DFT results

monoclinic hafnium dioxide (fourfold O site) was studied in DFT-r2SCAN, where its d(O–Hf) to the closest Hf atom equals 2.13 Å, its O–Hf stretching force constant for the nearest Hf atom equals 4.0 eV/Å², its distance between O and its 2nd closest neighboring Hf atom equals 2.15 Å, its bond-stretching force constant between oxygen and its 2nd closest hafnium atom equals 3.6 eV/Å², its interatomic distance r(O–Hf) to the 3rd closest Hf atom equals 2.22 Å and its O–Hf bond-stretching force constant k (3rd closest Hf atom) equals 0.2 eV/Å².